Calculated properties

With SevenNet-l3i5+D3(BJ) (machine-learned potential), we obtain for CdZn3O4 (Amm2) (+4.5% biaxial strain in the (001) plane) a lowest optical phonon at the zone centre (negative if imaginary) of 53.79 cm⁻¹.
With PET-OMat-S (machine-learned potential), we obtain for ordered Zr0.4Ti0.6 (R-3m, No. 166) a lowest optical phonon at the zone centre (negative if imaginary) of -98.86 cm⁻¹.
With PET-OMat-S (machine-learned potential), we obtain for ordered Ta0.5Nb0.5C (Pmm2, No. 25) a lowest optical phonon at the zone centre (negative if imaginary) of 62.26 cm⁻¹.
With PET-OMAD-S+D3(BJ) (machine-learned potential), we obtain for Ga5AlP2As4 (R3, No. 146) a lowest optical phonon at the zone centre (negative if imaginary) of 55.12 cm⁻¹.
Calculations on Zn2STe (P3m1) with PBEsol yield a lowest optical phonon at the zone centre (negative if imaginary) of 52.11 cm⁻¹.
Calculations on zirconium nitride (P6_3/mmc, No. 194) (-1.5% equibiaxial strain in (0001)) with WC yield a lowest optical phonon at the zone centre (negative if imaginary) of 186.7 cm⁻¹.
Calculations on CdAl (R-3m, No. 166) with PET-MAD-S 1.6 (machine-learned potential) (remark: doubtful: it relaxed to a cell whose proportions differ from the given one's by over 8%) yield a lowest optical phonon at the zone centre (negative if imaginary) of 88.76 cm⁻¹.
Calculations on CaGaGeH (P3m1, No. 156) (ε_biax = +2% in the (0001) plane, all other strains zero) with PET-OMAD-S (machine-learned potential) yield a lowest optical phonon at the zone centre (negative if imaginary) of 131.6 cm⁻¹.
With MACE-MPA-0 (machine-learned potential), we obtain for ordered Ta0.25Nb0.75 (Pm-3n, No. 223) (in the unit cell of TaMo3) a lowest optical phonon at the zone centre (negative if imaginary) of 80.16 cm⁻¹.
Calculations on NbOTe (Cmmm, No. 65) with SevenNet-0 (machine-learned potential) yield a lowest optical phonon at the zone centre (negative if imaginary) of -144.3 cm⁻¹.
Calculations on ordered In0.5Al0.5P0.5As0.5 (Pmm2, No. 25) with PBEsol yield a lowest optical phonon at the zone centre (negative if imaginary) of 76.22 cm⁻¹.
Calculations on NaAgO2 (C2/m, No. 12) (shear strain of +3% between the [010] and [100] directions) with vdW-DF-C09 yield a lowest optical phonon at the zone centre (negative if imaginary) of 157.1 cm⁻¹.
With PBE, we obtain for Ca2SrZr3O9 (P4/mmm, No. 123) a lowest optical phonon at the zone centre (negative if imaginary) of -160.6 cm⁻¹.
With SevenNet-l3i5 (machine-learned potential), we obtain for Pd3Ir (Pm-3m) a lowest optical phonon at the zone centre (negative if imaginary) of 105.9 cm⁻¹.
With PET-OMat-S (machine-learned potential), we obtain for PtCu2NiSi4 (Pm) a lowest optical phonon at the zone centre (negative if imaginary) of 84.35 cm⁻¹.
With GFN1-xTB (tight binding), we obtain for zinc-blende BP (F-43m) (+3% uniaxial strain along [111], other dimensions held) a lowest optical phonon at the zone centre (negative if imaginary) of 736.9 cm⁻¹.